Relaxed structures from a DFT study of the reaction O-Sn(NMe2)2(OH)* + H2O → O-Sn(NMe2)(OH)2* + HNMe2 (co-reactant's ligand exchange; following O-H* + Sn(NMe2)4 → O-Sn(NMe2)3* + HNMe2 and then O-Sn(NMe2)3* + H2O → O-Sn(NMe2)2(OH)* + HNMe2; the grafted Sn is bonded to one O of the surface) on α-cristobalite SiO2(101) with 4.9 single silanols per nm²

They can include metastable forms, forms that only their symmetry keeps from distorting, and reference structures, such as a clean host or a free molecule. Many lattices were held, and may come from another functional. Learned potentials proposed many of the starting structures, and made any amorphous part.

A slab (4 C, 28 H, 2 N, 65 O, 32 Si and 1 Sn atoms), relaxed in r2SCAN+rVV10 with the first 40 atoms held:
132
Lattice="12.8567 0 0 -2.0524 12.6918 0 0 0 25" pbc="T T F"
H 7.08 2.814 6
H 3.353 5.987 6
H -0.375 9.16 6
H 8.755 12.333 6
H 1.73 0.184 6.474
H 10.859 3.357 6.474
H 7.132 6.53 6.474
H 3.405 9.703 6.474
O 5.86 1.102 7.332
O 2.133 4.275 7.332
O 11.262 7.448 7.332
O 7.535 10.621 7.332
Si 6.589 2.542 7.355
Si 2.862 5.715 7.355
Si -0.866 8.888 7.355
Si 8.264 12.061 7.355
Si 2.254 0.295 7.843
O 9.267 0.518 7.774
Si 11.383 3.467 7.843
O 5.539 3.691 7.774
Si 7.656 6.64 7.843
O 1.812 6.864 7.774
Si 3.929 9.813 7.843
O 10.941 10.037 7.774
O 0 2.816 7.898
O 9.129 5.989 7.898
O 5.402 9.162 7.898
O 1.675 12.335 7.898
Si 5.232 0.017 8.345
O 2.383 1.84 8.29
Si 1.505 3.19 8.345
O 11.512 5.013 8.29
Si 10.634 6.363 8.345
O 7.785 8.186 8.29
Si 6.907 9.536 8.345
O 4.058 11.358 8.29
O 7.806 2.577 8.414
O 4.078 5.75 8.414
O 0.351 8.923 8.414
O 9.481 12.096 8.414
Si 9.112 1.723 8.847
Si 10.772 11.238 8.844
O 10.409 2.682 8.861
Si 5.378 4.891 8.857
O 6.68 5.848 8.866
Si 1.647 8.066 8.851
O 2.957 9.013 8.87
O -0.773 12.183 8.869
O 5.274 0.637 9.841
O 1.549 3.827 9.825
O 10.692 7.012 9.818
O 6.906 10.135 9.848
O 8.969 1.147 10.344
O 1.419 7.494 10.347
O 10.474 10.657 10.319
O 5.187 4.319 10.358
O 0.188 2.064 11.212
O 9.227 5.307 11.164
Si 10.019 6.716 11.245
O 1.842 11.568 11.17
Si 4.647 0.311 11.296
Si 0.926 3.505 11.272
Si 6.308 9.895 11.329
O 5.524 8.472 11.353
O -0.133 4.671 11.641
O 8.991 7.9 11.604
O 3.596 1.478 11.688
O 5.315 11.1 11.72
O -0.318 10.121 11.811
Si 11.07 10.787 11.812
Si 9.47 1.375 11.868
Si 5.681 4.473 11.895
Si 1.915 7.641 11.878
O 3.391 7.017 12.042
O 10.934 0.745 12.128
O 7.176 3.895 12.09
O 9.598 2.944 12.244
Si 8.717 4.291 12.326
O 5.759 6.03 12.336
Si 1.171 10.569 12.257
O -1.628 12.331 12.263
O 5.789 0.312 12.44
Si 12.498 1.049 12.362
O 2.096 3.527 12.384
O 11.174 6.69 12.379
Si 4.911 7.402 12.404
O 2.021 9.185 12.353
O 7.505 9.896 12.418
O 8.395 0.647 12.804
Si 3.391 2.64 12.802
O 4.681 3.623 12.839
Si -0.373 5.819 12.754
O 0.896 6.821 12.837
Si 8.808 9.011 12.77
O 10.096 9.991 12.83
Si 5.133 12.269 12.841
O 1.159 11.332 13.665
O -0.092 1.738 13.82
O 8.92 5.028 13.774
O 4.923 8.031 13.915
H 0.839 1.756 14.1
H 9.816 4.972 14.137
O -0.72 5.126 14.19
H 8.686 7.317 14.21
O 8.549 8.274 14.196
O 2.994 2.037 14.252
H -0.405 4.222 14.315
H 5.783 8.27 14.284
O 5.142 11.74 14.351
H -0.844 8.91 14.545
H 3.45 1.285 14.702
H 4.536 11.05 14.712
H 3.582 9.231 14.976
H -1.293 10.486 15.219
C -0.934 9.487 15.479
O 3.486 10.055 15.483
Sn 1.672 10.857 15.498
H 0.975 7.594 15.657
H 5.956 0.213 16.107
H 11.152 9.007 16.094
N 3.847 0.085 16.175
N 0.313 9.555 16.241
H 1.771 0.16 16.58
C 0.825 8.221 16.55
C 5.125 0.521 16.744
H 5.125 1.618 16.794
C 2.717 0.493 17.018
H 2.693 1.588 17.067
H 1.771 8.285 17.093
H 0.101 7.706 17.194
H 5.294 0.14 17.762
H 2.779 0.105 18.044

A slab (4 C, 28 H, 2 N, 65 O, 32 Si and 1 Sn atoms), relaxed in r2SCAN+rVV10 with the first 40 atoms held:
132
Lattice="12.8567 0 0 -2.0524 12.6918 0 0 0 25" pbc="T T F"
H 7.08 2.814 6
H 3.353 5.987 6
H -0.375 9.16 6
H 8.755 12.333 6
H 1.73 0.184 6.474
H 10.859 3.357 6.474
H 7.132 6.53 6.474
H 3.405 9.703 6.474
O 5.86 1.102 7.332
O 2.133 4.275 7.332
O 11.262 7.448 7.332
O 7.535 10.621 7.332
Si 6.589 2.542 7.355
Si 2.862 5.715 7.355
Si -0.866 8.888 7.355
Si 8.264 12.061 7.355
Si 2.254 0.295 7.843
O 9.267 0.518 7.774
Si 11.383 3.467 7.843
O 5.539 3.691 7.774
Si 7.656 6.64 7.843
O 1.812 6.864 7.774
Si 3.929 9.813 7.843
O 10.941 10.037 7.774
O 0 2.816 7.898
O 9.129 5.989 7.898
O 5.402 9.162 7.898
O 1.675 12.335 7.898
Si 5.232 0.017 8.345
O 2.383 1.84 8.29
Si 1.505 3.19 8.345
O 11.512 5.013 8.29
Si 10.634 6.363 8.345
O 7.785 8.186 8.29
Si 6.907 9.536 8.345
O 4.058 11.358 8.29
O 7.806 2.577 8.414
O 4.078 5.75 8.414
O 0.351 8.923 8.414
O 9.481 12.096 8.414
Si 10.773 11.237 8.847
Si 9.109 1.721 8.851
O 10.409 2.679 8.864
Si 5.379 4.891 8.85
O 6.68 5.849 8.865
Si 1.652 8.066 8.856
O 2.954 9.022 8.866
O -0.773 12.185 8.869
O 5.241 0.638 9.839
O 1.541 3.828 9.824
O 10.682 7.012 9.818
O 6.91 10.183 9.826
O 5.196 4.292 10.339
O 10.49 10.659 10.328
O 8.948 1.149 10.354
O 1.479 7.491 10.359
O 0.152 2.105 11.234
O 9.235 5.316 11.194
Si 4.608 0.388 11.304
Si 0.896 3.546 11.27
Si 10.014 6.735 11.252
O 5.497 8.509 11.257
Si 6.28 9.926 11.286
O 1.779 11.659 11.286
O -0.151 4.73 11.613
O 8.981 7.923 11.598
O 3.599 1.594 11.674
O 5.266 11.117 11.682
Si 11.057 10.805 11.833
Si 9.448 1.363 11.882
Si 5.696 4.507 11.865
Si 1.951 7.682 11.898
O -0.333 10.144 11.886
O 10.916 0.742 12.133
O 7.173 3.898 12.1
O 5.817 6.076 12.215
O 3.429 7.086 12.152
O 9.571 2.929 12.264
Si 8.714 4.293 12.345
O 2.034 9.24 12.323
Si 1.151 10.599 12.345
O -1.643 12.357 12.264
O 5.789 0.404 12.413
Si 12.475 1.07 12.371
O 2.053 3.589 12.395
O 11.172 6.74 12.384
Si 4.984 7.449 12.378
O 7.471 9.936 12.381
Si -0.369 5.87 12.743
Si 8.767 9.045 12.746
O 8.389 0.604 12.831
Si 3.379 2.748 12.8
O 4.662 3.737 12.837
O 0.908 6.861 12.832
O 10.058 10.017 12.84
Si 5.083 12.278 12.799
O -0.13 1.745 13.837
O 8.923 5.015 13.798
O 1.103 11.263 13.798
O 5.222 8.074 13.86
H 0.791 1.743 14.143
H 9.825 4.966 14.148
H 6.147 8.196 14.125
O -0.723 5.165 14.171
H 8.69 7.392 14.25
O 8.41 8.313 14.159
O 3.034 2.134 14.254
H -0.346 4.291 14.33
O 4.936 11.711 14.308
H 4.42 10.901 14.535
H 3.733 1.64 14.751
H 1.985 8.596 14.919
H 5.628 0.463 15.218
H -1.138 11.928 15.167
O 4.747 0.569 15.614
H 3.506 7.985 15.572
Sn 1.804 11.479 15.603
C 2.689 8.689 15.75
N 3.24 10.049 15.805
C -1.039 12.086 16.244
H 1.004 0.478 16.443
H 2.171 8.406 16.679
N 0.157 11.423 16.75
H 10.935 11.649 16.728
H 5.029 9.533 16.757
C 4.174 10.199 16.924
H 4.553 11.223 16.972
H 3.73 9.934 17.895
C 0.343 11.604 18.181
H 1.253 11.097 18.519
H 0.408 12.661 18.483
H -0.503 11.154 18.718

A slab (4 C, 28 H, 2 N, 65 O, 32 Si and 1 Sn atoms), relaxed in r2SCAN+rVV10 with the first 40 atoms held:
132
Lattice="12.8567 0 0 -2.0524 12.6918 0 0 0 25" pbc="T T F"
H 7.08 2.814 6
H 3.353 5.987 6
H -0.375 9.16 6
H 8.755 12.333 6
H 1.73 0.184 6.474
H 10.859 3.357 6.474
H 7.132 6.53 6.474
H 3.405 9.703 6.474
O 5.86 1.102 7.332
O 2.133 4.275 7.332
O 11.262 7.448 7.332
O 7.535 10.621 7.332
Si 6.589 2.542 7.355
Si 2.862 5.715 7.355
Si -0.866 8.888 7.355
Si 8.264 12.061 7.355
Si 2.254 0.294 7.843
O 9.266 0.518 7.774
Si 11.383 3.467 7.843
O 5.539 3.691 7.774
Si 7.656 6.64 7.843
O 1.812 6.864 7.774
Si 3.929 9.813 7.843
O 10.942 10.037 7.774
O 0 2.816 7.898
O 9.129 5.989 7.898
O 5.402 9.162 7.898
O 1.675 12.335 7.898
Si 5.232 0.017 8.345
O 2.383 1.84 8.29
Si 1.505 3.19 8.345
O 11.512 5.013 8.29
Si 10.634 6.363 8.345
O 7.785 8.186 8.29
Si 6.907 9.536 8.345
O 4.058 11.358 8.29
O 7.806 2.577 8.414
O 4.078 5.75 8.414
O 0.351 8.923 8.414
O 9.48 12.096 8.414
Si 10.773 11.237 8.847
Si 9.109 1.72 8.852
O 10.409 2.678 8.865
Si 5.379 4.891 8.851
O 6.68 5.849 8.866
Si 1.653 8.066 8.855
O 2.955 9.023 8.867
O -0.773 12.185 8.87
O 5.242 0.637 9.839
O 1.541 3.829 9.824
O 10.681 7.011 9.82
O 6.911 10.187 9.824
O 5.196 4.291 10.34
O 10.491 10.657 10.326
O 8.951 1.145 10.354
O 1.482 7.491 10.359
O 0.152 2.11 11.239
O 9.238 5.316 11.201
Si 4.612 0.39 11.306
Si 0.898 3.549 11.272
Si 10.017 6.735 11.256
O 5.505 8.506 11.253
Si 6.283 9.927 11.285
O 1.78 11.662 11.291
O -0.145 4.735 11.618
O 8.985 7.924 11.605
O 3.603 1.596 11.675
O 5.265 11.113 11.686
Si 11.063 10.805 11.829
Si 9.452 1.358 11.881
Si 5.7 4.505 11.864
Si 1.959 7.685 11.896
O -0.328 10.14 11.88
O 10.92 0.736 12.133
O 7.176 3.893 12.097
O 3.436 7.087 12.149
O 5.823 6.074 12.214
O 9.575 2.924 12.261
Si 8.717 4.287 12.347
O 2.043 9.242 12.319
Si 1.153 10.597 12.344
O -1.633 12.357 12.253
O 5.793 0.406 12.413
Si 12.479 1.067 12.371
O 2.057 3.591 12.396
O 11.176 6.744 12.386
Si 4.992 7.447 12.374
O 7.475 9.94 12.379
Si -0.362 5.877 12.746
Si 8.771 9.052 12.747
O 8.395 0.598 12.831
Si 3.382 2.749 12.801
O 4.665 3.738 12.839
O 0.915 6.868 12.833
O 10.064 10.022 12.839
Si 5.086 12.276 12.801
O -0.125 1.73 13.841
O 8.923 5 13.804
O 1.098 11.251 13.801
O 5.232 8.075 13.855
H 0.797 1.733 14.143
H 6.156 8.197 14.119
H 9.825 4.949 14.154
O -0.713 5.18 14.179
O 8.41 8.329 14.164
O 3.037 2.134 14.255
H 8.709 7.417 14.272
O 4.934 11.713 14.311
H -0.31 4.322 14.357
H 4.422 10.902 14.539
H 3.731 1.629 14.748
H 2.004 8.578 14.918
H -1.132 11.884 15.133
H 5.615 0.444 15.213
O 4.736 0.552 15.612
H 3.539 7.986 15.557
Sn 1.793 11.463 15.609
C 2.71 8.674 15.747
N 3.239 10.042 15.814
C -1.07 12.024 16.214
H 0.922 0.41 16.432
H 2.204 8.372 16.675
N 0.137 11.402 16.743
H 10.907 11.542 16.663
H 5.033 9.552 16.772
C 4.165 10.201 16.938
H 4.525 11.232 16.995
H 3.72 9.922 17.905
C 0.29 11.585 18.177
H 1.2 11.093 18.535
H 0.329 12.643 18.481
H -0.56 11.122 18.696

A slab (4 C, 28 H, 2 N, 65 O, 32 Si and 1 Sn atoms), relaxed in r2SCAN+rVV10 with the first 40 atoms held:
132
Lattice="12.8567 0 0 -2.0524 12.6918 0 0 0 25" pbc="T T F"
H 7.08 2.814 6
H 3.353 5.987 6
H -0.375 9.16 6
H 8.755 12.333 6
H 1.73 0.184 6.474
H 10.859 3.357 6.474
H 7.132 6.53 6.474
H 3.405 9.703 6.474
O 5.86 1.102 7.332
O 2.133 4.275 7.332
O 11.262 7.448 7.332
O 7.535 10.621 7.332
Si 6.589 2.542 7.355
Si 2.862 5.715 7.355
Si -0.866 8.888 7.355
Si 8.264 12.061 7.355
Si 2.254 0.295 7.843
O 9.267 0.518 7.774
Si 11.383 3.467 7.843
O 5.539 3.691 7.774
Si 7.656 6.64 7.843
O 1.812 6.864 7.774
Si 3.929 9.813 7.843
O 10.941 10.037 7.774
O 0 2.816 7.898
O 9.129 5.989 7.898
O 5.402 9.162 7.898
O 1.675 12.335 7.898
Si 5.232 0.017 8.345
O 2.383 1.84 8.29
Si 1.505 3.19 8.345
O 11.512 5.013 8.29
Si 10.634 6.363 8.345
O 7.785 8.186 8.29
Si 6.907 9.536 8.345
O 4.058 11.358 8.29
O 7.806 2.577 8.414
O 4.078 5.75 8.414
O 0.351 8.923 8.414
O 9.481 12.096 8.414
Si 5.38 4.892 8.85
Si 10.772 11.237 8.847
Si 9.109 1.72 8.853
O 10.409 2.679 8.864
O 6.68 5.849 8.866
Si 1.652 8.066 8.853
O 2.954 9.022 8.867
O -0.774 12.185 8.87
O 5.248 0.647 9.835
O 1.537 3.824 9.827
O 10.684 7.011 9.819
O 6.907 10.181 9.828
O 5.197 4.297 10.341
O 10.487 10.653 10.324
O 8.951 1.148 10.356
O 1.476 7.481 10.351
O 0.14 2.109 11.244
O 9.242 5.31 11.195
O 1.771 11.661 11.246
Si 4.606 0.386 11.295
Si 0.893 3.545 11.274
Si 10.015 6.732 11.252
O 5.502 8.504 11.263
Si 6.283 9.923 11.292
O -0.145 4.735 11.622
O 8.979 7.917 11.598
O 3.597 1.592 11.671
O 5.267 11.109 11.697
Si 11.059 10.799 11.827
Si 9.444 1.358 11.887
Si 5.699 4.51 11.866
Si 1.954 7.684 11.886
O -0.331 10.136 11.874
O 10.91 0.735 12.147
O 7.175 3.899 12.101
O 3.428 7.08 12.142
O 5.818 6.076 12.227
O -1.643 12.353 12.247
O 9.569 2.924 12.272
Si 8.717 4.291 12.348
O 2.045 9.246 12.289
Si 1.156 10.602 12.314
O 5.777 0.39 12.413
Si 12.472 1.062 12.374
O 2.051 3.581 12.4
O 11.171 6.743 12.385
Si 4.98 7.447 12.381
O 7.477 9.931 12.385
Si -0.364 5.881 12.746
Si 8.772 9.039 12.748
O 8.379 0.601 12.833
Si 3.383 2.746 12.796
O 4.664 3.736 12.835
O 0.908 6.878 12.83
O 10.065 10.011 12.839
Si 5.074 12.273 12.81
O -0.12 1.72 13.846
O 8.924 5.017 13.799
O 1.122 11.274 13.76
O 5.196 8.074 13.866
H 0.807 1.732 14.132
H 9.826 4.971 14.15
H 6.114 8.21 14.141
O -0.711 5.189 14.182
H 8.68 7.376 14.236
O 8.43 8.307 14.164
O 3.051 2.134 14.256
O 4.924 11.719 14.324
H -0.319 4.325 14.356
H 4.369 10.939 14.564
H 3.772 1.685 14.762
H 1.891 8.705 14.827
H 5.662 0.466 15.261
H -1.577 11.921 15.312
H 3.388 8.055 15.498
O 4.782 0.616 15.645
H -0.956 10.291 15.631
Sn 1.739 11.589 15.588
C 2.57 8.758 15.681
N 3.13 10.111 15.806
C -1.147 11.267 16.086
H 1.498 1.169 16.567
H 2.028 8.441 16.585
N 0.068 11.81 16.691
H 4.842 9.526 16.854
H 10.954 11.127 16.869
C 3.997 10.213 16.983
H 4.4 11.225 17.074
C 1.9 0.433 17.281
H 2.83 0.836 17.691
H 3.486 9.945 17.919
H 1.181 0.339 18.105

A slab (4 C, 30 H, 2 N, 66 O, 32 Si and 1 Sn atoms), relaxed in r2SCAN+rVV10 with the first 40 atoms held:
135
Lattice="12.8567 0 0 -2.0524 12.6918 0 0 0 25" pbc="T T F"
H 7.08 2.814 6
H 3.353 5.987 6
H -0.375 9.16 6
H 8.755 12.333 6
H 1.73 0.184 6.474
H 10.859 3.357 6.474
H 7.132 6.53 6.474
H 3.405 9.703 6.474
O 5.86 1.102 7.332
O 2.133 4.275 7.332
O 11.262 7.448 7.332
O 7.535 10.621 7.332
Si 6.589 2.542 7.355
Si 2.862 5.715 7.355
Si -0.866 8.888 7.355
Si 8.264 12.061 7.355
Si 2.254 0.295 7.843
O 9.267 0.518 7.774
Si 11.383 3.467 7.843
O 5.539 3.691 7.774
Si 7.656 6.64 7.843
O 1.812 6.864 7.774
Si 3.929 9.813 7.843
O 10.941 10.037 7.774
O 0 2.816 7.898
O 9.129 5.989 7.898
O 5.402 9.162 7.898
O 1.675 12.335 7.898
Si 5.232 0.017 8.345
O 2.383 1.84 8.29
Si 1.505 3.19 8.345
O 11.512 5.013 8.29
Si 10.634 6.363 8.345
O 7.785 8.186 8.29
Si 6.907 9.536 8.345
O 4.058 11.358 8.29
O 7.806 2.577 8.414
O 4.078 5.75 8.414
O 0.351 8.923 8.414
O 9.481 12.096 8.414
Si 9.105 1.723 8.839
Si 10.772 11.238 8.847
O 10.412 2.672 8.867
Si 5.38 4.892 8.851
O 6.682 5.85 8.865
Si 1.649 8.065 8.856
O 2.957 9.015 8.867
O -0.773 12.185 8.871
O 5.264 0.643 9.838
O 1.576 3.785 9.847
O 10.697 7.007 9.82
O 6.918 10.146 9.844
O 8.881 1.142 10.322
O 5.206 4.308 10.346
O 10.484 10.671 10.331
O 1.442 7.497 10.357
O 0.197 2.037 11.235
O 9.303 5.244 11.165
O 1.881 11.538 11.172
Si 4.654 0.294 11.295
Si 0.968 3.462 11.304
Si 10.055 6.675 11.255
O 5.573 8.427 11.309
Si 6.334 9.856 11.319
O 9.003 7.833 11.637
O 3.596 1.439 11.727
O -0.084 4.636 11.665
O 5.312 11.028 11.744
Si 9.453 1.314 11.82
O -0.299 10.133 11.818
Si 11.08 10.767 11.828
O 10.911 0.632 11.929
Si 5.724 4.46 11.873
Si 1.95 7.639 11.889
O 3.433 7.025 12.048
O 7.217 3.868 12.06
O 9.618 2.865 12.245
Si 12.432 1.007 12.311
Si 8.762 4.234 12.318
O 5.806 6.011 12.318
Si 1.193 10.567 12.282
O -1.665 12.303 12.344
O 5.828 0.312 12.412
O 11.222 6.667 12.376
Si 4.963 7.386 12.397
O 2.028 9.177 12.377
O 7.536 9.87 12.402
O 2.109 3.44 12.451
O 8.435 0.562 12.808
Si 3.454 2.613 12.841
O 4.72 3.619 12.809
Si -0.326 5.798 12.763
O 0.947 6.789 12.839
Si 8.822 8.969 12.776
O 10.123 9.934 12.835
Si 5.14 12.225 12.82
O 12.553 1.779 13.749
O 1.157 11.375 13.654
O 8.965 4.956 13.771
O 5.026 8.03 13.892
H 9.869 4.921 14.119
O -0.684 5.108 14.198
O 8.526 8.265 14.211
H -0.34 4.214 14.319
H 8.706 7.317 14.263
H 5.903 8.21 14.253
O 3.426 2.046 14.356
O 5.065 11.739 14.356
H 12.462 1.239 14.54
H -0.171 8.434 14.713
H 4.476 11.007 14.704
H 2.804 1.389 14.789
H -1.114 9.909 14.971
H 4.684 1.012 15.075
H -1.363 12.116 15.061
H 3.868 12.688 15.176
C -0.564 9.119 15.484
H 3.284 9.393 15.514
O 5.06 0.256 15.587
O 3.354 10.348 15.638
Sn 1.539 11.243 15.576
N 2.368 0.181 16.084
H -1.292 8.554 16.084
C -1.092 12.48 16.058
H 0.343 0.666 16.305
H 1.682 7.884 16.283
N 0.474 9.66 16.354
H -1.341 11.699 16.791
C 1.216 8.589 16.996
C 2.669 0.809 17.376
H 3.725 1.074 17.436
H 2.082 1.731 17.474
H 0.534 7.996 17.62
H 2 8.986 17.645
H 2.415 0.163 18.231

A slab (4 C, 30 H, 2 N, 66 O, 32 Si and 1 Sn atoms), relaxed in r2SCAN+rVV10 with the first 40 atoms held:
135
Lattice="12.8567 0 0 -2.0524 12.6918 0 0 0 25" pbc="T T F"
H 7.08 2.814 6
H 3.353 5.987 6
H -0.375 9.16 6
H 8.755 12.333 6
H 1.73 0.184 6.474
H 10.859 3.357 6.474
H 7.132 6.53 6.474
H 3.405 9.703 6.474
O 5.86 1.102 7.332
O 2.133 4.275 7.332
O 11.262 7.448 7.332
O 7.535 10.621 7.332
Si 6.589 2.542 7.355
Si 2.862 5.715 7.355
Si -0.866 8.888 7.355
Si 8.264 12.061 7.355
Si 2.254 0.295 7.843
O 9.267 0.518 7.774
Si 11.383 3.467 7.843
O 5.539 3.691 7.774
Si 7.656 6.64 7.843
O 1.812 6.864 7.774
Si 3.929 9.813 7.843
O 10.941 10.037 7.774
O 0 2.816 7.898
O 9.129 5.989 7.898
O 5.402 9.162 7.898
O 1.675 12.335 7.898
Si 5.232 0.017 8.345
O 2.383 1.84 8.29
Si 1.505 3.19 8.345
O 11.512 5.013 8.29
Si 10.634 6.363 8.345
O 7.785 8.186 8.29
Si 6.907 9.536 8.345
O 4.058 11.358 8.29
O 7.806 2.577 8.414
O 4.078 5.75 8.414
O 0.351 8.923 8.414
O 9.481 12.096 8.414
Si 9.105 1.723 8.838
Si 10.771 11.237 8.843
O 10.412 2.672 8.867
Si 5.381 4.892 8.853
O 6.681 5.851 8.865
Si 1.647 8.065 8.851
O 2.955 9.016 8.869
O -0.774 12.184 8.872
O 5.265 0.611 9.848
O 1.574 3.795 9.844
O 10.704 7.021 9.814
O 6.916 10.162 9.839
O 8.893 1.141 10.324
O 1.431 7.478 10.342
O 10.466 10.656 10.317
O 5.227 4.311 10.352
O 9.345 5.252 11.163
Si 4.708 0.33 11.34
O 0.297 2.025 11.289
Si 1.008 3.479 11.319
Si 10.085 6.687 11.258
O 5.603 8.475 11.343
Si 6.369 9.903 11.336
O 1.92 11.582 11.355
O 3.67 1.508 11.726
O -0.074 4.621 11.691
O 9.027 7.83 11.663
O -0.257 10.101 11.689
Si 9.501 1.32 11.807
Si -1.731 10.743 11.785
O 5.368 11.081 11.789
O 10.961 0.631 11.893
Si 5.775 4.484 11.869
Si 1.984 7.612 11.856
O 7.265 3.879 12.047
O 3.47 6.993 11.954
O 9.681 2.874 12.219
Si 12.481 0.975 12.31
Si 8.812 4.234 12.31
O 5.867 6.043 12.289
O 2.075 9.149 12.346
Si 1.182 10.507 12.32
O -1.603 12.279 12.291
O 5.907 0.39 12.423
O 2.171 3.517 12.441
O 11.262 6.68 12.369
Si 4.978 7.389 12.369
O 7.602 9.906 12.387
O 8.514 0.596 12.839
Si 3.503 2.675 12.843
O 4.78 3.669 12.838
Si -0.294 5.808 12.767
O 0.999 6.772 12.833
Si 8.87 8.989 12.782
O 10.197 9.921 12.828
Si 5.196 12.281 12.876
O 12.548 1.669 13.796
O 9.017 4.935 13.773
O 0.922 11.092 13.78
O 4.923 7.989 13.881
H 9.927 4.927 14.106
O -0.665 5.164 14.222
O 8.574 8.325 14.236
O 3.269 2.074 14.324
H 8.734 7.376 14.308
H 5.746 8.27 14.296
H 11.861 1.389 14.407
H -0.197 4.351 14.443
O 5.109 11.805 14.404
H 3.325 9.364 14.718
H 4.48 11.057 14.682
H 3.97 1.527 14.756
H -1.481 11.445 14.808
H 1.981 0.619 15.128
O 3.385 10.176 15.238
H 5.681 0.116 15.422
Sn 1.689 11.26 15.585
O 4.764 0.272 15.712
H -0.194 8.94 15.684
C -1.386 11.88 15.802
N -0.123 12.632 15.894
H 10.617 12.539 15.997
H 1.322 8.155 16.187
C 0.488 8.793 16.528
H -1.376 11.088 16.553
N 0.92 10.079 17.08
C 2.026 0.671 17.17
H 2.949 1.25 17.187
H 1.171 1.343 17.296
H -0.055 8.234 17.301
H 2.749 9.292 17.898
H -0.024 12.636 17.985
C 1.855 9.869 18.183
H 2.185 10.828 18.593
H 1.342 9.32 18.984

A slab (4 C, 30 H, 2 N, 66 O, 32 Si and 1 Sn atoms), relaxed in r2SCAN+rVV10 with the first 40 atoms held:
135
Lattice="12.8567 0 0 -2.0524 12.6918 0 0 0 25" pbc="T T F"
H 7.08 2.814 6
H 3.353 5.987 6
H -0.375 9.16 6
H 8.755 12.333 6
H 1.73 0.184 6.474
H 10.859 3.357 6.474
H 7.132 6.53 6.474
H 3.405 9.703 6.474
O 5.86 1.102 7.332
O 2.133 4.275 7.332
O 11.262 7.448 7.332
O 7.535 10.621 7.332
Si 6.589 2.542 7.355
Si 2.862 5.715 7.355
Si -0.866 8.888 7.355
Si 8.264 12.061 7.355
Si 2.254 0.295 7.843
O 9.267 0.518 7.774
Si 11.383 3.467 7.843
O 5.539 3.691 7.774
Si 7.656 6.64 7.843
O 1.812 6.864 7.774
Si 3.929 9.813 7.843
O 10.941 10.037 7.774
O 0 2.816 7.898
O 9.129 5.989 7.898
O 5.402 9.162 7.898
O 1.675 12.335 7.898
Si 5.232 0.017 8.345
O 2.383 1.84 8.29
Si 1.505 3.19 8.345
O 11.512 5.013 8.29
Si 10.634 6.363 8.345
O 7.785 8.186 8.29
Si 6.907 9.536 8.345
O 4.058 11.358 8.29
O 7.806 2.577 8.414
O 4.078 5.75 8.414
O 0.351 8.923 8.414
O 9.481 12.096 8.414
Si 9.104 1.719 8.848
Si 5.382 4.893 8.842
Si 10.773 11.24 8.848
O 10.411 2.671 8.866
O 6.681 5.852 8.864
Si 1.652 8.063 8.855
O 2.951 9.024 8.866
O -0.771 12.185 8.871
O 5.229 0.621 9.847
O 1.552 3.797 9.841
O 10.703 7.02 9.813
O 6.915 10.198 9.821
O 8.885 1.145 10.339
O 5.223 4.28 10.325
O 1.491 7.457 10.347
O 10.492 10.697 10.344
O 9.351 5.256 11.181
O 5.52 8.51 11.228
Si 4.665 0.387 11.343
O 0.224 2.064 11.301
Si 0.952 3.511 11.308
Si 10.073 6.703 11.256
Si 6.307 9.924 11.29
O 1.828 11.665 11.396
O 9.005 7.853 11.621
O 3.659 1.594 11.738
O -0.108 4.68 11.66
O 5.299 11.098 11.735
Si 9.468 1.306 11.839
Si 5.788 4.52 11.823
O -0.297 10.134 11.827
Si 11.085 10.779 11.842
O 10.938 0.642 11.922
Si 2.003 7.636 11.875
O 7.255 3.884 12.036
O 5.918 6.091 12.149
O 3.486 7.039 12.101
O 9.64 2.862 12.253
Si 8.8 4.238 12.322
Si 5.035 7.431 12.339
O 2.081 9.197 12.277
O 5.873 0.434 12.412
Si 12.441 1.02 12.365
O 2.126 3.585 12.42
O 11.244 6.735 12.372
O 7.519 9.9 12.362
Si 1.18 10.537 12.364
O -1.629 12.314 12.38
Si 8.798 8.998 12.747
O 8.47 0.552 12.85
Si 3.485 2.798 12.813
O 4.757 3.787 12.82
Si -0.315 5.85 12.761
O 0.978 6.821 12.833
O 10.108 9.95 12.836
Si 5.128 12.264 12.854
O 12.501 1.726 13.83
O 8.987 4.956 13.778
O 5.256 8.032 13.829
O 1.039 11.059 13.868
H 9.884 4.914 14.142
H 6.172 8.173 14.109
O -0.687 5.18 14.201
O 8.437 8.29 14.171
O 3.274 2.257 14.328
H 8.702 7.366 14.267
H -0.413 12.463 14.303
H -0.308 4.312 14.382
O 4.942 11.74 14.36
H 0.099 1.238 14.535
H 4.347 10.981 14.68
H 2.202 1.124 14.802
H 3.998 1.743 14.784
H 2.234 8.664 14.78
O 1.738 0.3 15.116
H 5.613 0.33 15.317
O 4.718 0.535 15.645
H 3.688 8.135 15.625
C 2.829 8.808 15.684
Sn 1.676 11.495 15.689
N 3.299 10.199 15.767
H -0.408 9.395 16.074
H -1.471 10.806 16.298
H 2.222 8.527 16.559
C -0.7 10.182 16.777
H 4.963 9.724 16.957
C 4.085 10.379 16.995
H 4.441 11.409 17.073
N 0.468 10.938 17.223
H -1.158 9.697 17.648
H 1.403 0.01 17.723
H 3.515 10.127 17.903
C 0.09 12.004 18.144
H 0.969 12.577 18.452
H -0.347 11.552 19.044
